Computed values

Compound & Method & Remark & Reaction energy (each species adsorbed separately) [eV] \\
\hline
the reaction MoF6* + BH2* → MoF5* + BH2F* on Mo(111) & optB88-vdW//rev-vdW-DF2 & this method puts whole depositions too far uphill & -1.59 \\